Simulation summary

[RPBE//rev-vdW-DF2] MoO2Br adsorbed on Mo(321) (remark: the same calculation in rev-vdW-DF2 missed its lab check; some starts fell apart, so it may be short-lived): Ead (negative = bound) = -5.00 eV, formation energy ΔEf with respect to solid molybdenum and gaseous HBr, H2O and H2 = -3.77 eV
[RPBE-D3//r²SCAN+rVV10] adsorbed TiBr4 on amorphous Al2O3 at an OH coverage of 7.2 groups per nm², molecular adsorption, coverage 0.90 nm⁻² (remark: not checked against measurements; partly dissociated, with a bond stretched by over 18%; one small patch, and a learned potential made the glass; the surface is metastable, as it has a lower form; a bond of the surface opens): energy of adsorption, negative when adsorption is favorable = -1.33 eV
[rev-vdW-DF2] BCl3(ads) on TiN(111) with NH termination, one NH on every next nitrogen lattice site, molecular adsorption, coverage 1.08 nm⁻² (remark: not checked against measurements; an idealized termination): energy of adsorption, negative when adsorption is favorable = -0.95 eV
[optB88-vdW//rev-vdW-DF2] Ru(C6H6)(chd) adsorbed on Ru(0001) precovered with 5.0 O per nm², 1.59 nm² cell, chd: 1,3-cyclohexadiene (remark: the same calculation in rev-vdW-DF2 missed its lab check on clean surfaces): Ead (negative = bound) = -1.59 eV, change in adsorption energy relative to the clean surface (positive = weaker binding) = 0.06 eV
[ωB97M-V//r²SCAN+rVV10] butanal adsorbed on bare monoclinic WO3(001), coverage 0.92 per nm², intact: energy of adsorption, negative when adsorption is favorable = -1.39 eV
[r²SCAN+rVV10] MeSH adsorbed on Si0.5Ge0.5(100)-(2×1), with one H on each dimer atom, molecular adsorption, coverage 0.82 nm⁻² (remark: not checked against measurements; one random arrangement of the alloy): energy of adsorption, negative when adsorption is favorable = -0.23 eV
[RPBE//rev-vdW-DF2] IrCl(CO)3 adsorbed on Ir(111) (remark: the same calculation in rev-vdW-DF2 missed its lab check): Ead (negative = bound) = -1.56 eV, formation energy w.r.t. Ir(s) + CH4(g) + H2O(g) + HCl(g) + H2(g) = 4.56 eV
[HSE06-D3//r²SCAN+rVV10] Si(OEt)4 adsorbed on bare monoclinic ZrO2(-111), molecular adsorption, coverage 0.75 nm⁻² (remark: not checked against measurements): energy of adsorption, negative when adsorption is favorable = -3.46 eV
[rev-vdW-DF2] Co(acac)2 adsorbed on Si-terminated CoSi2(111) precovered with 4.0 Si per nm², 1.49 nm² cell, acac: acetylacetonate (remark: this method missed its lab check on clean surfaces): Ead (negative = bound) = -2.09 eV
[rev-vdW-DF2//r²SCAN+rVV10] CH4 on the fluorinated rutile TiO2(110) surface carrying 5.2 terminal and 5.2 bridging F atoms per nm², molecular adsorption, coverage 0.87 nm⁻² (remark: not checked against measurements; depends on the slab's thickness; the surface is metastable, as it has a lower form): energy of adsorption, negative when adsorption is favorable = -0.11 eV
[rev-vdW-DF2//r²SCAN+rVV10] SiF4 on the 2×1 reconstructed Si(100) surface terminated by one H per dimer atom, molecular adsorption, coverage 0.85 nm⁻² (remark: not checked against measurements): energy of adsorption, negative when adsorption is favorable = -0.19 eV
[HSE06-D3//r²SCAN+rVV10] SiCl4/amorphous InGaZnO4 adsorption system with a bare substrate, molecular adsorption, coverage 0.86 nm⁻² (remark: not checked against measurements; one small patch, and a learned potential made the glass; at best metastable, as a reacted form is lower in r2SCAN+rVV10): energy of adsorption, negative when adsorption is favorable = -1.50 eV